Computed values

Compound, Space group, System, Method, Remark, Result
Zr[N(CH3)2]4 adsorbed on the clean (0001) surface of Ti, -, "coverage 0.84 × 10¹⁴ cm⁻², molecular state", r²SCAN+rVV10, "this method missed its lab check; may include a change of the slab's magnetic state; the slab's magnetism is unchecked; the slab's magnetism is probably much exaggerated; at best metastable, as a reacted form is lower in r2SCAN+rVV10", adsorption energy (negative if bound) -3.41 eV
alpha-Al2O3, R-3c, "Ga on Al's site next to Y on Al's site, in its lowest form at each charge", r2SCAN meta-GGA, not checked against measurements, lowest principal value of the elastic dipole (positive if it expands the crystal) (charge 0) 17.9 eV; middle principal value of the elastic dipole (positive if it expands the crystal) (charge 0) 30.3 eV; highest principal value of the elastic dipole (positive if it expands the crystal) (charge 0) 30.3 eV
bare Ir(111), -, "band of the bend of CH bonded to two C and Pt (the 3rd highest in wavenumber of 4 such; one mode per cell) at the reacting site after the step Pt(MeCp)Me3 → C9H15Pt* + H* (Pt(MeCp)Me3 dissociates at a C-H bond of the ring's methyl), 1.0 nm² cell", DFT (PBEsol), not checked against measurements; the product may have lower forms, "infrared intensity (per cell, field normal to the surface) 0.0 km/mol"
polar o-ZrO2 co-doped on the cation sublattice with Al (6.25%) and Ta (6.25%), -, "polar-phase (001) in-plane lattice, ε∥ = +2%, this phase in its lowest-energy epitaxial orientation, single quasirandom Zr28Al2Ta2O64 supercell", r²SCAN+rVV10, -, mean Bader charge of Al 2.60 e; mean Bader charge of Zr 2.69 e; mean Bader charge of Ta 3.03 e; mean Bader charge of O -1.35 e
AlCl on Al/Rh-terminated RhAl(110) in the presence of preadsorbed chlorine (5.9 × 10¹⁴ atoms/cm²), -, lateral cell area: 1.01 nm², r²SCAN+rVV10//rev-vdW-DF2, the same calculation in rev-vdW-DF2 missed its lab check on clean surfaces; an adsorbed state may be short-lived, adsorption energy (negative if bound) -2.82 eV; change in adsorption energy from the clean surface (positive if weaker) 0.74 eV
monoclinic InGaZnO4 (IGZO), P2/m, "magnesium–lithium defect pair (Mg_Zn–Li_Zn), Ga and Zn ordered in rows, charge +1, spin 1, about Cs symmetry, nucleus: O with 1 Ga at 1.92 Å, 1 Li at 1.99 Å and 1 Zn at 2.04 Å, with the most spin, mean of 2 alike", HSE06 hybrid DFT, -, principal ¹⁷O hyperfine value (smallest in size) 37.9 MHz; principal ¹⁷O hyperfine value (middle in size) 38.6 MHz; principal ¹⁷O hyperfine value (largest in size) -152 MHz; core-polarization part of the isotropic ¹⁷O hyperfine coupling 54.4 MHz
the reaction Al(C2H5)* → Al* + C2H5* on Al-terminated Ni2Al3(10-11), -, -, harmonic transition-state theory on r²SCAN+rVV10//rev-vdW-DF2, "the same calculation in rev-vdW-DF2 missed its lab check on barriers; the barrier may be too low, as DFT didn't follow the whole path", "log10 of the forward rate constant in s⁻¹ (200 °C) 4.5; log10 of the forward rate constant in s⁻¹ (300 °C) 6.0; log10 of the forward rate constant in s⁻¹ (400 °C) 7.0; log10 of the backward rate constant in s⁻¹ (300 °C, per site at unit coverages) 3.8"
tetragonal (P42/nmc) Hf0.5Zr0.5O2 with K on 6.25% of the cation sites and compensating vacancies on 4.69% of the O sites, -, "stress-free, one quasi-random Hf15Zr15K2O61 cell", DFT-LDA, "not checked against measurements; the tetragonal cell is distorted, and is tetragonal only on average", shortest edge of the pseudocubic cell 5.060 Å; middle edge of the pseudocubic cell 5.066 Å; longest edge of the pseudocubic cell 5.102 Å
cubic Y2O3, Ia-3, "Al on Y's site next to Si on Y's site, charge 0, spin 1/2, on the Y site with 6 O at a mean 2.28 Å and the Y site with 6 O at a mean 2.28 Å, about C1 symmetry, nucleus: O with 4 Y at 2.22 to 2.37 Å, 2.37 Å from the atom with the most spin", r²SCAN on HSE06 geometries, this charge is never the stable one, quadrupole coupling eQVzz/h of ¹⁷O -1.01 MHz; net spin on the atom (in its Voronoi cell) 0.057 electrons
monoclinic zirconia, P21/c, "nitrogen–lanthanum defect pair (N_O–La_Zr), charge +1, spin 1/2, on the O site with 3 Zr at a mean 2.09 Å, about C1 symmetry, nucleus: N with 1 O at 1.38 Å, 2 Zr at 2.18 to 2.31 Å and 1 La at 2.94 Å, part of the defect and with the most spin", PBEsol on HSE06 geometries, -, isotropic ¹⁴N hyperfine coupling a 19.7 MHz; axial ¹⁴N hyperfine coupling b (A∥ = a + 2b) 35.0 MHz; quadrupole coupling eQVzz/h of ¹⁴N -6.14 MHz; net spin on the atom (in its Voronoi cell) 0.693 electrons
diamond-cubic germanium, Fd-3m, "indium–vacancy pair (Vac_Ge–In_Ge), at the measured lattice, charge 0, spin 1/2, about C2h symmetry, nucleus: In with 6 Ge at 2.87 to 2.90 Å, part of the defect, 2.87 Å from the atom with the most spin", HSE06 hybrid DFT, probably depends on the cell's size; sensitive to the k-mesh; the isotropic part lacks core polarization, isotropic ¹¹⁵In hyperfine coupling a -211 MHz; axial ¹¹⁵In hyperfine coupling b (A∥ = a + 2b) -5.40 MHz
"tetragonal (P42/nmc) phase of ZrO2 doped with Ca on 6.25% of cation sites, with 3.12% of the O sites vacant for charge compensation", -, "polar-phase (001) in-plane lattice, ε∥ = -2%, this phase in its lowest-energy epitaxial orientation, single quasirandom Zr30Ca2O62 supercell", HSE06 on r²SCAN+rVV10 geometries, the same calculation in r2SCAN+rVV10 missed its lab check; the monoclinic phase is strongly distorted, energy relative to the monoclinic film -6.3 meV per formula unit
beta-silicon nitride, -, "titanium–phosphorus defect pair (Ti_Si–P_Si), charge 0, spin 1/2, about C1 symmetry, nucleus: Ti with 4 N at 1.91 to 1.98 Å, part of the defect and with the most spin", PBEsol on HSE06 geometries, not checked against measurements, quadrupole coupling eQVzz/h of ⁴⁷Ti 33.8 MHz
cubic CdSe (cadmium selenide), F-43m, "under uniaxial tension along [100], all other stress components relaxed", DFT (PBEsol), past the first instability in r2SCAN, true tensile stress (at 27.5% tensile strain) 11.7 GPa; true tensile stress (at 30% tensile strain) 12.9 GPa; true tensile stress (at 32.5% tensile strain) 14.0 GPa; true tensile stress (at 35% tensile strain) 15.0 GPa; true tensile stress (at 37.5% tensile strain) 15.9 GPa; true tensile stress (at 40% tensile strain) 16.6 GPa
cubic Ni3Si (trinickel silicide), Pm-3m, "chlorine interstitial defect (Cl_i), a further low-energy defect structure, host Ni shifted out of lattice positions, 6 Ni and 2 Si around the Cl atom, which lies 1.24 Å from the closest ideal Ni site", RPBE on rescaled r²SCAN geometries, "not checked against measurements; the small cell strains the interstitial, raising its energy", "relative energy (above r2SCAN's most stable site, which has Cl next to 6 Ni; without zero-point energy) -0.03 eV"
amorphous InGaO_x (In/Ga = 2/1), -, "H atom (of a hydroxyl; nearest O at 0.967 and 2.19 Å; its O has In at 2.15 Å (which has 5 O), In at 2.30 Å (7 O), In at 2.56 Å (7 O)) at interstitial H (charge -1; as a hydroxyl; nearest metals In at 2.6 Å, In at 2.6 Å, Ga at 2.8 Å, Ga at 2.9 Å and In at 2.9 Å)", r2SCAN meta-GGA, "such values missed their lab check, which had only other elements; a learned potential made the glass; it may ionize in a larger cell; metals trap two of the electrons, and in HSE06 such forms are almost never as stable as charge +1; includes a lasting rearrangement of the glass", quadrupole coupling C_Q of ²H 0.294 MHz; field-gradient asymmetry η 0.04
amorphous In-Zn oxide (In:Zn = 1:1), -, "O atom (bonded to 4 Zn; 3.24 Å from the defect) at an O vacancy holding one H (charge +1; as H on metal; the missing O was bonded to 1 In and 3 Zn; nearest metals In at 1.8 Å, Zn at 2.1 Å, Zn at 2.3 Å, Zn at 3.1 Å and Zn at 3.3 Å)", HSE06 on r²SCAN geometries, such values missed their lab check; a learned potential made the glass; includes a lasting rearrangement of the glass, quadrupole coupling C_Q of ¹⁷O 2.17 MHz
hexagonal ZrB2 (zirconium diboride), P6/mmm, "Ta impurity, rich limits from the elemental reference phases or the onset of spontaneous vacancy formation, neglecting secondary compound phases", RPBE on r²SCAN geometries, the same calculation in r2SCAN missed its lab check; may not be converged with the cell's size; this route is in doubt, "equilibrium activation energy of diffusion by Zr vacancies, from its most stable site (Zr-rich) 11.39 eV; equilibrium activation energy of diffusion by Zr vacancies, from its most stable site (B-rich) 8.40 eV"
bare (110)-oriented Mo, -, "band of the rock of CH3 bonded to three Mo (mixed with the symmetric Mo-C stretch of CH3 bonded to three Mo; the lower in wavenumber of 2 such; one mode per cell) at the reacting site after the step NMe2* → NMe* + CH3* (earlier: NMe2 is adsorbed alone), A_cell = 1.1 nm²", DFT (PBEsol), such values missed their lab check in r2SCAN+rVV10; the product may have lower forms, harmonic wavenumber 469 cm-1
"monoclinic Hf0.5Zr0.5O2 (P21/c) alloyed with Ge and Ti at 6.25% and 6.25% of the metal sites, respectively", -, "zero stress, one Hf14Zr14Ge2Ti2O64 special quasirandom structure (SQS)", HSE06 on r²SCAN+rVV10 geometries, not checked against measurements, highest filled level relative to the polar Pca21 phase's (aligned at the anions) 0.07 eV; lowest empty level relative to the polar Pca21 phase's (aligned at the anions) 0.06 eV
Hf-for-Si substitution at one site 0.6 Å below the Si-terminated hexagonal MoSi2(10-11) surface, -, -, rev-vdW-DF2, this method missed its lab check on pure metals, "substitution energy (Hf taken from solid Hf, Si returned to solid Si) -0.17 eV; segregation energy (from the like site 4.5 Å deep, negative if this site is favored) -1.50 eV"
zinc-blende GaAs, F-43m, "interstitial Ir, charge -1, atom: As with 3 Ga at 2.43 Å, 2.2 Å from the defect", PBEsol ΔSCF on r²SCAN geometries, such values missed their lab check; one k-point can split like atoms by about 0.3 eV, core-level As 3d binding-energy shift (relative to the perfect crystal) -0.70 eV
As substitutional at the Ga site of freestanding single-layer GaS, -, -, rev-vdW-DF2, such values missed their lab check, transition level above valence band (+2/+1) -0.20 eV; transition level below conduction band (+2/+1) 2.62 eV; transition level relative to the vacuum level (+2/+1) -6.64 eV; transition level above valence band (+1/0) 0.39 eV; transition level below conduction band (+1/0) 2.04 eV; transition level relative to the vacuum level (+1/0) -6.06 eV
HfZrO4, Pc, "N on O's site next to Y on Zr's site, polar orthorhombic phase, Hf and Zr in alternate (001) planes, charge +3, spin 1/2, on the O site with 1 Hf and 2 Zr at a mean 2.11 Å, about C1 symmetry, nucleus: Zr with 7 O at 2.07 to 2.36 Å, 3.2 Å from the atom with the most spin", HSE06 hybrid DFT, the isotropic part is numerically unsure by about 3 MHz; the isotropic part lacks core polarization, isotropic ⁹¹Zr hyperfine coupling a -15.1 MHz
H-decorated P_Si near the (001) Si–SiO2 interface, -, "2.7 Å deep in Si, measured from interface 1", HSE06 hybrid DFT, one site in one model; includes a wider rearrangement of the stack; not checked against measurements, binding energy (positive if bound) relative to a free H atom (charge 0 before and after) 3.03 eV; binding energy (positive if bound) relative to a free H atom (Fermi level at the VBM of Si) 2.43 eV; binding energy (positive if bound) relative to a free H atom (Fermi level at mid-gap of Si) 3.00 eV; binding energy (positive if bound) relative to a free H atom (Fermi level at the CBM of Si) 3.03 eV
gaseous Mn(CF3)(CO)4, -, name: tetracarbonyl(trifluoromethyl)manganese, ωB97X-D3(BJ), -, shortest Mn-C distance (center to ligand) 1.808 Å; longest Mn-C distance (center to ligand) 1.974 Å; smallest C-Mn-C angle 88 degrees; largest C-Mn-C angle 176 degrees
"aqueous SiF3-OSiH3 + F⁻ reaction (Si–O cleavage, SiO2 cluster model)", -, "associative path, 1 extra explicit water, 1 M etchant", LC-ωPBE-D3(BJ)/SMD//B3LYP-D4, "this method missed its lab check; no saddle was found, so a constrained structure stands in for it; with so few waters the separated reactants lie too high, so the etchant seems too reactive", "Gibbs energy of the first transition state relative to the separated reactants (Si-O forms and H transfer, 25 °C) 30.4 kJ/mol"
gaseous ZnH(SiH3), -, name: hydrido(silyl)zinc, binary-encounter-Bethe (BEB) theory on Hartree-Fock orbitals with an ωB97M-V threshold, this method missed its lab check, peak total electron-impact ionization cross section 7.94 Å²
amorphous In-Ga oxide (In:Ga = 1:5), -, "O atom (bonded to 2 In and 1 Ga; 2.89 Å from the defect) at an O vacancy holding one H (charge -1; as H on metal; the missing O was bonded to 1 In and 2 Ga; nearest metals Ga at 1.8 Å, In at 2.1 Å, Ga at 2.1 Å, Ga at 3.4 Å and Ga at 3.6 Å)", r2SCAN meta-GGA, "such values missed their lab check; a learned potential made the glass; metals trap two of the electrons, and in HSE06 such forms are almost never as stable as charge +1", quadrupole coupling C_Q of ¹⁷O 4.37 MHz; field-gradient asymmetry η 0.43
"Si(100)-(2×1), with one I on each dimer atom", -, "etch step (*Si)2(*SiI)SiI + HCl(g) → (*Si)2SiICl + *SiHI (HCl breaking the Si-Si dimer bond), 1.18 nm² cell", transition-state theory on r²SCAN+rVV10, this method missed its lab check on barriers; includes the strain of a crowded layer, "log10 of the rate of crossing the barrier in s⁻¹ (from the gas at 1 Torr, per free site, 25 °C) -37.9; log10 of the rate of crossing the barrier in s⁻¹ (from the gas at 1 Torr, per free site, 250 °C) -20.5; log10 of the rate of crossing the barrier in s⁻¹ (from the gas at 1 Torr, per free site, 600 °C) -11.2; log10 of the rate constant of crossing the barrier in s⁻¹ (from the adsorbed state, 25 °C) -32.3; log10 of the rate constant of crossing the barrier in s⁻¹ (from the adsorbed state, 250 °C) -13.7"
amorphous InZnO_x (In/Zn = 2/1), -, "O atom (bonded to 3 In; to 4 In without the defect; 2.00 Å from the defect) at an O vacancy (charge +2; the missing O was bonded to 3 In; nearest metals In at 2.0 Å, In at 2.0 Å, In at 2.2 Å, In at 3.4 Å and In at 3.4 Å)", r2SCAN meta-GGA, such values missed their lab check; a learned potential made the glass, quadrupole coupling C_Q of ¹⁷O 4.57 MHz; field-gradient asymmetry η 0.36
reaction CpIn(g) + N2H4(g) → In(NH2NH)(g) + C5H6(g), -, -, ωB97X-D3(BJ), -, reaction entropy at 298 K and 1 bar 24.1 J/(mol K); zero-point contribution to the reaction enthalpy -5.4 kJ/mol